First-principles data

With r²SCAN, we obtain for TmRu2 (P63/mmc) a total magnetization excluding 4f moments of 0.15 μB per formula unit, a magnetization excluding 4f moments of 0.034 T and a percent spin polarization at the Fermi level excluding 4f moments of -10. Calculations on Na2TbPuTe4 (P2/m) with r²SCAN+rVV10 yield a total magnetization excluding 4f moments of 0.00 μB per formula unit. With r²SCAN+rVV10, we obtain for Ba2SmUS6 (P21/c) a total magnetization excluding 4f moments of 0.00 μB per formula unit. Calculations on B2 DyCd with r²SCAN yield a total magnetization excluding 4f moments of 0.00 μB per formula unit.